Simulation summary

When a defect pair of a substitutional B impurity at the Si site and a substitutional C impurity at the N site in beta-silicon nitride (on the N site with 3 Si neighbours at a mean 1.74 Å, net spin 1 μB at charge -1 and 0 μB at charge -2, in a metastable form at charge -1) is calculated with DD-r²SCAN (remark: the pair isn't bound at some charges; such values missed their lab check), the vertical emission energy for recombination of a conduction band electron with the defect in charge state -1 is 2.38 eV, the vertical optical ionization energy, electron to the conduction band, initial charge state -2 is 4.02 eV, the vertical PL energy, valence band hole captured by the defect at q = -2 is 2.93 eV and the vertical absorption energy for exciting a valence band electron to the defect at charge -1 is 4.57 eV.
We ran r²SCAN+rVV10 on an O vacancy near the interface of SiO2 on the polar faces of 4H-SiC (2.6 Å into the amorphous SiO2 from interface 2, the C face, (000-1), of 4H-SiC against SiO2, total charge 0, reaction: Si-Si + H2O → Si-OH + H-Si) (remark: one path at one site in one model; the top is that of the reactants' approach, before the bond breaks; the bond breaks after this top; not checked against measurements) and found that its activation energy of the reverse reaction is 2.81 eV.
When the first transition state in the aqueous cleavage of the Si-N bond of Si(OSi(OH)3)(OH)2-NHSiH3 (a cluster model of nitride with silica on it) by HF2⁻ with NH4⁺ (3 further explicit waters, etchant at 1 mol/L, its parts already together, associative path; at this point: Si-F forms) is calculated with B3LYP-D4/C-PCM, the Si–N(leaving group) distance is 1.867 Å, the magnitude of the unstable-mode frequency is 172 cm-1, the Si···F distance for the bond being formed is 2.384 Å and the entering group–reaction centre–leaving group angle is 171 deg.
We ran rev-vdW-DF2 on an ordered monolayer of the aminosilane C15H35NOSi (O-H* + R-SiMe2(NMe2) → O-SiMe2R* + HNMe2, R = 11-hydroxyundecyl) on 4H-SiC(0001), with one OH on each top Si atom (2.04 molecules per nm², 1 per cell) (remark: this kind of calculation missed its lab check; on the hexagonally stacked one of this polytype's two terraces; such tilts were far too large; the reference surface relaxed to a lower form) and found that its polar angle of the tail axis measured from the substrate normal is 68 deg.
We ran HSE06 on a defect pair of a substitutional Bi atom and N in an interstitial position in Si (silicon) (in its lowest form at each charge) and found that its (+2/+1) charge transition level above the VBM at -1.5% hydrostatic volume change is 0.164 eV, its (+2/+1) charge transition level above the VBM at +1.5% hydrostatic volume change is 0.171 eV, its ε(+2/+1) − E_VBM at -2% (001) biaxial strain, lowest-energy orientation is 0.079 eV, its ε(+2/+1) − E_VBM at +2% (001) biaxial strain, lowest-energy orientation is 0.033 eV, its CTL (+2/+1) from the valence band edge at -1% strain, [110] uniaxial loading, most favourable orientation is 0.124 eV and its CTL (+2/+1) from the valence band edge at +1% strain, [110] uniaxial loading, most favourable orientation is 0.138 eV.
When a Ga atom (bonded to 4 O; 3.30 Å from the defect) at an O vacancy (charge +2; the missing O was bonded to 2 Ga and 2 Zn; nearest metals Ga at 1.7 Å, Zn at 2.1 Å, Ga at 2.5 Å, Zn at 2.7 Å and Ga at 3.1 Å) in low-density a-InGaZnO₄ model with ρ = 4.75 g·cm⁻³ is calculated with r2SCAN (remark: not checked against measurements; a learned potential made the glass; includes a lasting rearrangement of the glass; without the cell's charged background, about 0.2 eV higher per unit of positive charge; with the core hole its sign may differ), the Ga 1s binding energy shift without final-state effects, relative to the Ga average in the defect-free film is 0.20 eV and the ΔEB(Ga 1s, initial state) with respect to the same site in the defect-free cell is 0.10 eV.
We ran PBEsol on r²SCAN+rVV10 geometries on a ferroelectric Pca2_1 HfO₂(001) film sandwiched between Ti-terminated TiN(111) electrodes under short-circuit conditions (8 cation planes thick, rock-salt TiN strained to fit the film, abrupt single-domain model, polarization counted from cubic fluorite, with 1/2 O added and 1/2 H added for each outermost cation at its top interface, polarized toward the top interface) (remark: not checked against measurements) and found that its top-interface CBO shift from the stoichiometric-interface value is -0.09 eV.
When SiH(CH₃)₃* → SiH(CH₃)₂* + CH₃* on Pt(111) is calculated with rev-vdW-DF2 (remark: it probably has a faster way to split), the r(Si···C) of the scissile bond in the transition structure is 2.75 Å, the modulus of the imaginary harmonic frequency of the transition structure on a rigid slab is 81 cm-1, the Q_ads^TS (Bader, net) is 0.44 e and the zero-point energy contribution to the forward activation barrier is -0.01 eV.
When a substitutional Pt impurity at the Zn site in ZnO (zinc oxide) (in its lowest form at each charge) is calculated with r2SCAN (remark: the spin is unsure; not checked against measurements), the Ω_rel at q = 0 is 8.2 Å^3, the formation energy sensitivity to equibiaxial tensile strain in the (001) plane for the defect with charge 0, ∂E_form/∂ε is -200 meV/%, the strain sensitivity of the defect formation energy under [100] uniaxial tensile stress, signed minimum over orientations (q = 0) is -104 meV/% and the strain derivative of the defect formation energy for uniaxial stress along [100] (tensile strain positive), charge state 0, maximum over defect orientations is -27 meV/%.
We ran r²SCAN-D4//ωB97X-D3(BJ) on the gas-phase abstraction Ti(N(CH3)2)2Cl2 + SiH3 → Ti(N(CH3)2)2Cl + SiH3Cl (remark: the same calculation in ωB97M-V missed its lab check on transition metals' reaction enthalpies) and found that its ΔHr(T = 298 K) is 13.9 kJ/mol.
When Ge_Hf defect near the interface between amorphous HfO₂ and the amorphous SiO₂ beneath it (0.1 Å into the amorphous HfO2 from interface 2, at a site bonded to 7 O, Fermi level at the VBM of amorphous HfO2, against Ge and hcp Hf) is calculated with HISS (remark: one site in one model; includes a wider rearrangement of the stack; a hybrid's energy for a metal is a doubtful reference; not checked against measurements), the E_f (q = +2) is 4.04 eV.
We ran PBEsol on HSE06 geometries on Co in an interstitial position in α-aluminum oxide in R3̄c, rhombohedral (charge +2, spin 3/2, about Ci symmetry, nucleus: Al with 6 O at 1.83 to 2.03 Å, 3.7 Å from the atom with the most spin, mean of 2 alike) and found that its e²qQ/h of ²⁷Al is 2.57 MHz and its spin density integrated over the atom's Voronoi cell is 0.003 electrons.
We ran ωB97M-V/C-PCM//B3LYP-D4 on In–As bond cleavage in In(OH)₂(H₂O)-AsH₂ (a cluster model of InAs) by OH⁻ in aqueous solution (no further explicit waters, etchant at 1 mol/L, hydrolysis) (remark: this method missed its lab check; the metal has fewer neighbors than in many solids, so may react far more easily than its film; the metal may hold too few waters; with so few waters the barrier may be far off; ωB97M-V's barriers on metals are below measured ones) and found that its largest free energy barrier at 25 °C measured from the reactants or any preceding minimum is 104.7 kJ/mol and its base-10 logarithm of the per-bond Eyring rate in s⁻¹ at 25 °C and an etchant concentration of 1 mol L⁻¹ is -5.6.
When an N atom (bonded to 2 C and Si) of intact adsorbed SiH3(NiPr2) on bare cubic TaN(100), distorted (coverage 0.65 per nm²) is calculated with r²SCAN ΔSCF on r²SCAN+rVV10 geometries (remark: not checked against measurements; the thin slab distorts; the surface is metastable, as it has a lower form; the slab is probably too thin, so it may be 0.4 eV off; at best metastable, as a reacted form is lower; the hole is probably overscreened in this small cell), the vacuum-referenced N 1s BE shift (adsorbate-free substrate's work function added) from the gas-phase SiH₃(NiPr₂) value for N with bonds to 2 C and Si is -1.26 eV and the final-state (screening) part of the N 1s shift (relative to N bonded to 2 C and Si in gaseous SiH3(NiPr2), after adding the adsorbate-free surface's work function) is -2.24 eV.
When a C atom (in C2H5Zn; bonded to 2 H, C and Zn) of the adsorbed product of the step ZnEt2 → ZnEt* + Et* on pristine Co(0001) (coverage 1.19 per nm²) is calculated with r²SCAN on r²SCAN+rVV10 geometries (remark: the product may have lower forms), the ground-state q_Bader(C) is -0.27 e.
We ran r²SCAN+rVV10 on PH₃/hydroxylated MgO(111) with 13.1 bridging OH nm⁻² (coverage 1.09 per nm², intact) and found that its shortest nonbonded distance from P of the adsorbed species to H of the substrate surface is 2.73 Å and its largest Δd(P-H) on adsorption is 0.002 Å.
When an O atom (of a hydroxyl; neighbours Zn at 1.91 Å (which has 4 O), In at 2.30 Å (6 O); H at 0.976 Å; 0.98 Å from the defect) at interstitial H (charge +1; as a hydroxyl; nearest metals Zn at 2.4 Å, In at 2.6 Å, In at 2.8 Å, In at 2.9 Å and In at 3.0 Å) in amorphous indium-zinc oxide (2:1 In:Zn) is calculated with LAK on r²SCAN geometries (remark: such values missed their lab check; a learned potential made the glass; the structure isn't a minimum in HSE06; the sign means little, as η is near 1), the ¹⁷O QCC (C_Q) is 5.74 MHz and the ηQ is 0.92.
When CH₃NC(CH₃)NCH adsorbate on NiAl(100), Al-terminated is calculated with optB88-vdW//rev-vdW-DF2 (remark: the same calculation in rev-vdW-DF2 missed its lab check), the formation energy referenced to gas-phase CH₄, NH₃ and H₂ is 2.66 eV.
We ran r²SCAN ΔSCF on r²SCAN+rVV10 geometries on a surface O atom (bonded to H and Hf, and to Cu of the adsorbate; 0.1 Å above the adsorbate-free surface's top heavy atom) beside the adsorbed product of the step O-H* + Cu(hfac)(vtms) → O-Cu(vtms)* + Hhfac (vtms = vinyltrimethylsilane) on hydroxylated (1̄11) face of monoclinic-phase HfO₂ bearing 2.3 terminal and 2.3 bridging OH groups per square nanometer (coverage 0.76 per nm²) (remark: its lab check passed, but had no case like this; the product may have lower forms) and found that its O 1s binding energy (referenced to the vacuum level of the adsorbate-free surface, calibrated to one measured line) is 536.57 eV, its O 1s CLS relative to the substrate component is 1.36 eV, its initial-state term of ΔEB(O 1s) relative to the substrate line is 0.41 eV and its final-state component of the O 1s CLS (referenced to the substrate line) is 0.95 eV.
We ran PBEsol on HSE06 geometries on a defect pair of a substitutional Al impurity at the Zr site and a substitutional Ta impurity at the Hf site in HfZrO₄ (HZO) in Pc, monoclinic (polar orthorhombic phase, Hf and Zr in alternate (001) planes, charge +1, spin 1/2, about C1 symmetry, nucleus: Zr with 7 O at 2.04 to 2.30 Å, 3.67 Å from the atom with the most spin) (remark: a lower, rearranged state exists) and found that its spin density integrated over the atom's Voronoi cell is 0.000 electrons.
We ran r2SCAN on Sb_Sn-doped Zn₂SnO₄ (P₄₁₂₂) at 6.25% Sn-site occupancy, 7.7×10²⁰ cm⁻³ (periodic array of neutral dopants, at the undoped r2SCAN lattice, no spin-orbit coupling) (remark: the same calculation in HSE06 missed its lab check) and found that its EF relative to the VB edge is 2.904 eV, its doping-induced increase in optical bandgap is 0.894 eV, its electron effective mass from the plasma frequency is 0.400 m_e and its bare plasma energy is 1.63 eV.
When Mo(CH2CHCH2)Cp(CO)2 adsorbed on Mo(321) precovered with 10.8 H per nm² (1.67 nm² cell) is calculated with RPBE//rev-vdW-DF2 (remark: the same calculation in rev-vdW-DF2 missed its lab check on clean surfaces; an adsorbate's ring lies on the surface, and has nearly left its metal), the adsorption energy E_ads (negative = bound) is 0.74 eV.
We ran harmonic transition-state theory on RPBE//rev-vdW-DF2 on the elementary reaction Hacac* → acac* + H* at the Co/Si-terminated (110) face of CoSi₂ (Hacac: acetylacetone (enol), acac: acetylacetonate) and found that its log10 kb (s⁻¹ per site, unit coverages) at 300 °C is 4.1 and its log10 of the reaction probability per gas-surface collision at 300 °C is -11.9.
We ran r2SCAN on O on As's site next to Si on As's site in zinc-blende GaAs in F-43m (charge 0, Cs symmetry, local vibrational mode: the 6th highest of 6) (remark: may lie within the host's longitudinal optical band) and found that its harmonic vibrational frequency is 289 cm-1.